Calculated properties

Compound	Symmetry	Method	Volume per atom [A^3/atom]
YTe₃	I4₁/amd	r²SCAN+rVV10	30.0
BaMgSnBi	I4/mmm	r²SCAN+rVV10	33.4
TlZr₂C	R3̄m	DFT (r2SCAN)	18.5
Mg₂La₃As₂S₂	R3̄m	r²SCAN+rVV10	24.4
AgCuLi₄Sb₂	P2/m	r²SCAN+rVV10	18.7
HgCu₂O₂	P4₁2₁2	r²SCAN+U	13.8
Al₂GaTlAs₄	Pmn2₁	r²SCAN+rVV10	24.2
CuAgSb₂S₄	P2₁/m	DFT (r2SCAN)	22.4
LiNaKP₇	P1̄	DFT (r2SCAN)	24.4
SnRb₂Te₃	P1̄	hybrid DFT (HSE06)	46.0
Au₂AgRb₂	Immm	r²SCAN+rVV10	28.8
VNbO₅	Cm	r²SCAN+rVV10	13.0
In5GaSn	Pbcm	DFT (r2SCAN)	25.6
InTbF₄	P3m1	DFT (r2SCAN)	16.9
HfCdN₂	R3̄m	r²SCANh	12.6
Al₆Ca₃LiO₁₂	Cmm2	DFT (r2SCAN)	16.6